crystal & space group & system & theory & remark & result \\
\hline
Mo2S8SnTi & C2/m & - & r2SCAN+rVV10 & - & computed band gap 0.00 eV \\
BiIn2Te3 & - & slab model of the (10-10) surface, about 8 Å thick ({211} on the underlying cubic axes) & MS2 & - & WF 4.18 eV \\
Al4CdO8Zn & F-43m & neutral Li_i center, 28-atom cell & DFT (PBE) & doubtful & total magnetic moment per cell 0.092 Bohr magnetons; maximum local spin moment 0.020 Bohr magnetons \\
AlInPAs & Pm & - & DFT (PBEsol) & - & ρ 4.281 g/cm³; average nearest-neighbor distance 2.445 Å; cell parameter a 5.764 Å; lattice constant b 4.081 Å; lattice constant c 8.169 Å; angle β between the conventional lattice vectors a and c 90.00 degrees \\